First-principles data

- substitutional nitrogen impurity (N_O) in low-density (5.24 g cm⁻³) amorphous InGaZnO4, at an O site originally bonded to Ga at 1.87 Å, In at 2.11 Å, In at 2.15 Å: r²SCAN (remark: a learned potential made the glass; not checked against measurements, and a related check on crystals missed; a single hole may be bound too weakly; one site in one model) effective U parameter (correlation energy) -0.05 eV
- gaseous NMe2, name: dimethylaminyl radical: B2GP-PLYP-D3(BJ)//ωB97X-D3(BJ) (remark: a ground state's spin is unsure; the ion is taken intact, though it has a lower isomer) adiabatic ionisation potential (AIP) 8.81 eV
- YSi in Cmcm, 0.2 at.% excess Si: r2SCAN + dilute-defect thermodynamics (remark: this method missed its lab check on diffusion in compounds; a lower path may exist) sum of effective vacancy formation and migration energies for Si vacancy diffusion along b at 300 °C 7.75 eV, sum of effective vacancy formation and migration energies for Y vacancy diffusion along b at 300 °C 3.33 eV, Q_eff ∥ b (300 °C, Si antisite-vacancy pair, formation + migration) 2.09 eV, Q_eff ∥ b (300 °C, Y antisite-vacancy pair, formation + migration) 13.49 eV, effective activation energy for divacancy-mediated diffusion along the b axis at 300 °C (formation + migration) 5.47 eV, sum of effective formation and migration energies for Si interstitial diffusion along b at 300 °C 3.03 eV
- one Ti atom on suspended monolayer 1H-MoS2 where the two S atoms of one column are both exchanged for O: r2SCAN+rVV10 (remark: this method missed its lab check; a lower state that displaces an atom of the sheet isn't counted) −ΔE_ads at the most stable site, relative to the free atom 3.38 eV, adsorption energy at the most stable site relative to bulk Ti, negative if more stable than the bulk 1.50 eV, most favorable site energy, adatom on the perfect sheet as reference -0.94 eV
- interstitial H near the interface of amorphous Al2O3 on amorphous InGa3Zn2O8, 1.4 Å into the amorphous InGa3Zn2O8 from interface 2, bonded to 1 O at charge +1, bonded to 2 Ga at charge -1, Fermi level at the VBM of amorphous InGa3Zn2O8, against H2 molecules: HISS (remark: one site in one model; not checked against measurements) formation energy for a defect charge of +1 -3.50 eV, formation energy for a defect charge of 0 2.44 eV, formation energy for a defect charge of -1 5.14 eV
- W in Im-3m, Sc on a lattice site (Sc_W): RPBE (remark: the same calculation in PBEsol missed its lab check) principal value of the isotropic elastic dipole tensor, P (positive = expansive) 4.8 eV
- cubic MgO (100) slab model (rock salt, Fm-3m, 8 cation layers, no substrate), at +2% biaxial strain, bare: r2SCAN+rVV10 (remark: not checked against measurements) surface formation energy (mean of both faces, relative to the equally strained crystal) 1.37 J/m², energy relative to the bulk rock salt (Fm-3m) phase without strain 211 meV per cation, energy of the equally strained crystal that it was cut from relative to the bulk rock salt (Fm-3m) phase without strain 15.6 meV per cation, magnitude of the vacuum-level offset between the two faces 0.00 eV
- gaseous Si(NMe2)(OEt), name: (dimethylamido)(ethoxo)silicon: ωB97M-V without VV10//ωB97X-D3(BJ) permanent dipole moment 0.71 D
- SiO2 on strained Si0.75Ge0.25(001), lattice-matched in-plane to Si, Si dangling bond (backed by two Si and one Ge, a model of the Pb1 centre) near the interface, 1.0 Å into the Si0.75Ge0.25 from interface 1, total charge 0, reaction: Si• + H2 → Si-H + H: HSE (remark: one path at one site in one model; this method missed its lab check) energy change from the isolated neutral dangling bond and gaseous H2 to the initial state 0.17 eV, saddle-point energy relative to the neutral dangling bond and H2 at infinite separation 1.39 eV, ΔEFS vs. DB⁰ + H2(g) 1.23 eV, reaction energy from isolated reactants to isolated products 1.21 eV
- AlTiAu2 in Fm-3m, r2SCAN structure: GGA-PBEsol (remark: the lattice has imaginary phonons at 295 K in one or more functionals) ballistic-limit conductance per cross-sectional area, current crossing the (001) plane 0.582 ×10¹⁵ S/m², ballistic-limit conductance per cross-sectional area, current crossing the (110) plane 0.602 ×10¹⁵ S/m², ballistic-limit conductance per cross-sectional area, current crossing the (111) plane 0.635 ×10¹⁵ S/m²
- wurtzite Ga0.75Sc0.25N containing 16.7 at.% boron relative to total cations, stress-free, one quasi-random Ga28Sc12B8N48 cell: r2SCAN+rVV10 (Z*11 + Z*22)/2 of Ga, mean, with axis 3 along c 2.66 e, mean Z*zz of Ga (z ∥ c) 2.80 e, (Z*11 + Z*22)/2 of B, mean, with axis 3 along c 2.55 e, mean Z*zz of B (z ∥ c) 2.32 e, (Z*11 + Z*22)/2 of Sc, mean, with axis 3 along c 3.12 e, mean Z*zz of Sc (z ∥ c) 3.38 e
- (100) 180° domain wall in tetragonal KNbO3, at -2% biaxial strain across the polar axis: r²SCAN (remark: the same calculation in r2SCAN+rVV10 missed its lab check) δDW (2ξ of tanh profile) 2.0 angstrom
- Σ17 symmetric tilt grain boundary with boundary plane (334) and tilt axis [1-10] in RuAl (CsCl structure): RPBE (remark: not checked against measurements) grain-boundary energy, γGB 1.461 J/m²
- 4H-SiC in P63mc, As–vacancy complex (As_Si–V_C), 4H polytype, charge 0, spin 1/2, on the hexagonal site of Si and the quasi-cubic site of C, about Cs symmetry, nucleus: C with 4 Si at 1.88 to 1.89 Å, 1.88 Å from the atom with the most spin: HSE carbon-13 contact hyperfine coupling 33.0 MHz, axial component b of the carbon-13 hyperfine tensor (A∥ = a + 2b) 3.92 MHz, spin-up minus spin-down electron count in the atom's Voronoi cell 0.045 electrons, s contribution to the site's PAW-sphere spin magnetisation 0.005 electrons, p-projected spin magnetization within the atom's PAW sphere 0.019 electrons
- isolated Sc⁰–Rh⁰ atom pair, lowest electronic state found, relative to the separate atoms: scalar-relativistic r2SCAN (remark: not checked against measurements) two-body interaction energy at 0.25 Å separation 9780.9 eV, two-body interaction energy at 0.3 Å separation 6519.5 eV, two-body interaction energy at 0.35 Å separation 4377.0 eV, two-body interaction energy at 0.4 Å separation 3050.7 eV, two-body interaction energy at 0.45 Å separation 2196.2 eV, two-body interaction energy at 0.5 Å separation 1619.2 eV
- Cl_O in a-Ga2O3, at an O site originally bonded to Ga at 1.86 Å, Ga at 1.94 Å, Ga at 2.05 Å, Ga at 2.08 Å: HSE06 (relaxed in HSE06) (remark: a learned potential made the glass; not checked against measurements; one site in one model; the ion has left its site, so it's more like an interstitial near a neutral vacancy; includes a lasting rearrangement of the glass; a lower form of another sort isn't counted) trap depth Ec − Et (+1/-1) 0.08 eV
- monoclinic HfO2, Y–H complex (Y_Hf–H_i), charge 0, atom: Hf with 7 O at 2.08 to 2.18 Å and 1 H at 2.34 Å, 2.3 Å from the defect: r²SCAN ground-state q_Bader(Hf) 2.63 e, Bader charge difference Δq of Hf (defective minus pristine crystal) -0.02 e
- native-oxide model for ruthenium consisting of a disordered RuO2 layer on Ru(0001) with 3.8 OH per square nanometre, reaction Ru(tmm)(CO)3 → Ru(tmm)(CO)2* + CO (Ru(tmm)(CO)3 = tricarbonyl(trimethylenemethane)ruthenium) at a full inhibitor layer of (dimethylamino)trimethylsilane (bound by SiMe3(NMe2) + H* → SiC3H9* + C2H7N; 2.5 per nm²), 1.57 nm² cell, gas at 10 Pa: transition-state theory on r2SCAN+rVV10 (remark: not checked against measurements; a surface atom is drawn up, over an unknown barrier; from a constrained structure, not a true saddle; one patch of a glass that a learned potential made; the true top may be higher; with estimated vibrations) Ea(from adsorbed state, 250 °C) in the Arrhenius rate law 2.04 eV, log10 of the pre-exponential factor for the reaction from the adsorbed state in s⁻¹ at 250 °C 12.4, log10 of the rate constant from the adsorbed state in s⁻¹ at 250 °C -7.2, base-10 logarithm of the reactive sticking coefficient, 250 °C -20.7
- hydrogen-covered silicon (001)-2×1 surface with a single subsurface germanium atom immediately under the reacting site, reaction H* + H* → H2(g) (recombinative desorption) at the two atoms of one dimer (Si-H and Si-H), 2.36 nm² cell: r2SCAN+rVV10 zero-point correction to the activation barrier -0.10 eV, change in zero-point energy on reaction to the separated products -0.16 eV
- gas-phase reaction Al(N(CH3)2)2(iPr-amd) → Al(CH3CH(CH2)NC(CH3)NCH(CH3)CH3)(N(CH3)2) + HN(CH3)2, iPr-amd: N,N'-diisopropylacetamidinate: optB88-vdW//PBE0-D3(BJ) (remark: not checked against measurements) molar reaction enthalpy at 298 K 211.7 kJ mol⁻¹
- rutile GeO2 in P42/mnm, V_O-mediated F_O diffusion, path: the lowest for long-range travel, charge +1: r²SCAN (remark: a rival form or path lies close; a loosely converged saddle; not checked against measurements) migration energy Em at ΔV/V0 = -1.5% (hydrostatic) 3.800 eV, migration energy Em at ΔV/V0 = +1.5% (hydrostatic) 3.127 eV, Em at -2% biaxial (001) in-plane strain 4.238 eV, Em at +2% biaxial (001) in-plane strain 2.716 eV, Em under [100] uniaxial stress at -1% strain 3.559 eV, Em under [100] uniaxial stress at +1% strain 3.355 eV
- bare Mo(110), reaction [O]* + Mo(NtBu)2(NMe2)2 → NMe2* + [O]Mo(NtBu)2(NMe2) (Mo(NtBu)2(NMe2)2 = bis(tert-butylimido)bis(dimethylamido)molybdenum) at a full inhibitor layer of acetic acid (bound by AcOH → C2H3O* + O* + ½ H2; 3.9 per nm²), 1.54 nm² cell: rev-vdW-DF2//r2SCAN+rVV10 (remark: not checked against measurements) reaction energy from the separated reactants to the separated products 2.67 eV
- amorphous In-Ga mixed oxide with a molar In-to-Ga ratio of 3:1, In atom (bonded to 5 O; 3.06 Å from the defect) at interstitial H (charge -1; as a hydroxyl; nearest metals Ga at 2.5 Å, In at 2.6 Å, In at 2.9 Å, Ga at 3.0 Å and In at 3.1 Å): r²SCAN (remark: such values missed their lab check, which had only other elements; a learned potential made the glass; metals trap two of the electrons, and in HSE06 such forms are almost never as stable as charge +1; the sign means little, as η is near 1) indium-115 quadrupolar coupling C_Q 168 MHz, ηQ 0.94
- the gas-phase reaction NFCl2 → NFCl + Cl: a collision-limit estimate on CCSD(T)//PBE0-D3(BJ) (remark: not checked against measurements) log10 of an upper bound on the high-pressure rate constant in s⁻¹ at 200 °C 0.9, log10 of an upper bound on the high-pressure rate constant in s⁻¹ at 300 °C 3.7, log10 of an upper bound on the high-pressure rate constant in s⁻¹ at 400 °C 5.6
- InCu4Sc in F-43m: r2SCAN + Boltzmann transport with electron-phonon scattering (remark: this method missed its lab check) electron-phonon resistivity ρe-ph at T = 295 K 29.6 micro-ohm cm, EMFP at 295 K (ρλ product / phonon-limited resistivity) 39.1 nm
- rocksalt-structured Al0.67Sc0.33N with 2.08% of its cation sites taken by Mg and 2.08% by Hf, stress-free, one quasi-random Al30Sc16HfMgN48 cell: HSE06 on r2SCAN+rVV10 geometries (remark: not checked against measurements) valence band edge relative to the wurtzite VBM, with levels aligned at the anions 1.06 eV, CBO with respect to the wurtzite phase (anion-aligned, positive if higher than in wurtzite) -1.11 eV
- α-cristobalite SiO2(101) with 2.4 OSiMe3 and 2.4 OH per nm², reaction O-H* + HfCl4 → O-HfCl3* + HCl (first ligand exchange), 1.63 nm² cell: transition-state theory on r2SCAN+rVV10 (remark: this method missed its lab check on barriers; the products lie above the transition state) lg(k/s⁻¹), adsorbed state → TS, at 400 °C 8.6
- aqueous cleavage of the Si-O bond of Si(OH)3-OCH3 (a cluster model of deposited SiO2) by HF2⁻, 3 further explicit waters, etchant at 1 mol/L, associative path: r2SCAN-D4/SMD//B3LYP-D4 (remark: this method missed its lab check) free energy of the product complex with respect to the isolated reactants at 25 °C -15.4 kJ mol⁻¹
- hexagonal wurtzite Al0.75Sc0.25N having Zn on 6.25% of its cation sites and compensating vacancies on 2.08% of its N sites, stress-free, one quasi-random Al33Sc12Zn3N47 cell: HSE (remark: not checked against measurements) lattice parameter a 3.238 angstrom, c lattice parameter 5.033 angstrom
- amorphous Ga-Zn oxide (Ga:Zn = 5:1), O atom (neighbours Ga at 1.83 Å (which has 4 O), Ga at 1.89 Å (3 O), Ga at 1.94 Å (5 O); 2.97 Å from the defect) at an O vacancy (charge +1; the missing O was bonded to 3 Ga; nearest metals Ga at 1.8 Å, Ga at 1.9 Å, Ga at 2.5 Å, Zn at 3.1 Å and Ga at 3.4 Å): LAK on r2SCAN geometries (remark: not checked against measurements; a learned potential made the glass; this form is never the stable one in HSE06) A_iso(¹⁷O) -69.2 MHz, ¹⁷O hyperfine coupling Axx (smallest-magnitude principal value) -59.2 MHz, ¹⁷O hyperfine tensor eigenvalue of second-largest magnitude -59.4 MHz, oxygen-17 principal hyperfine parameter A of largest magnitude -89.1 MHz
- non-crystalline In–Ga–Zn oxide with [In]:[Ga]:[Zn] = 2:1:1, Zn atom (neighbours O at 1.90, 1.95 and 2.02 Å; H at 1.68 Å; nearest metal Zn at 2.63 Å; 1.68 Å from the defect) at interstitial H (charge -1; as H on metal; nearest metals Zn at 1.7 Å, Zn at 1.7 Å, In at 2.5 Å, Ga at 3.0 Å and Zn at 3.2 Å): HSE06 on r2SCAN geometries (remark: such values missed their lab check; a learned potential made the glass; usually not the lowest form at this charge) nuclear quadrupole coupling constant C_Q of ⁶⁷Zn -24.2 MHz, ηQ 0.44
- anatase TiO2 in I41/amd, vanadium on the Ti site, in the growth that favours it most, with chemical potentials relative to the elements of -4.04 eV for V and -6.14 eV for Ti: r2SCAN with HSE06 band edges (remark: not checked against measurements) defect formation energy of the +1 charge state for EF at the valence band edge -2.20 eV, defect formation energy of the 0 charge state for EF at the valence band edge 0.30 eV, defect formation energy of the -1 charge state for EF at the valence band edge 3.29 eV, formation energy with the Fermi level at midgap -0.39 eV